DFT results

Q: What does r2SCAN + SOC give for tetragonal GeOSe [P4̄, no. 81]?
A: The valence spin splitting is 0.00 meV, the valence spin splitting coefficient α is 0.08 eV Å and the conduction spin splitting is 0.00 meV.